Simulation summary

wurtzite ZnTe (P63mc), +2.4% biaxial strain in the (0001) plane by r2SCAN meta-GGA => energy relative to the unstrained structure 10.54 meV/atom, mean in-plane stress (negative in compression) 2.449 GPa
Ag1 Ca4 Pd4 Zn1 (C2/m) by PET-OMAD-S (machine-learned potential) => aggregate shear-wave velocity V_S 2.151 km/s, elastic Debye temperature θ_D 260.4 K
Co1 Pd1 Si4 (R-3m) by PET-OMat-S (machine-learned potential) (remark: without LO-TO splitting) => highest optical phonon frequency at Γ 360 1/cm
Au4 Zr1 (I4/m) by r2SCAN meta-GGA => electronic density of states near the Fermi level (within about 0.2 eV) 0.354 states/eV per atom
Cu1 La1 Mg1 P2 (P3m1), under biaxial strain of -1.6% in the (11-20) plane by DFT (PBEsol) => frequency of the lowest Γ-point optical mode (negative values denote imaginary frequencies) 102.1 1/cm
Ge1 Mg2 N4 Si1 (I-4) by AK13 => computed minimum direct energy gap 4.802 eV
ScHfMo4 (F-43m) by vdW-DF => electronic density of states near the Fermi level (within about 0.2 eV) 0.743 states/eV per atom
Cd1 Mg1 S3 Sn1 (P3m1) by PET-OMat-S (machine-learned potential) => elastic constant C44 29.91 GPa, Poisson's ratio (Voigt–Reuss–Hill average) 0.301, v_L (polycrystal) 4.751 km/s, aggregate shear-wave velocity V_S 2.536 km/s, elastic Debye temperature θ_D 304.2 K